Computed values

## BCl3 adsorbed on Mo(111)
RPBE//rev-vdW-DF2 results
remark: the same calculation in rev-vdW-DF2 missed its lab check
energy of adsorption (negative = exothermic): -1.54 eV
energy of formation from HCl(g), BH3(g) and H2(g): -3.67 eV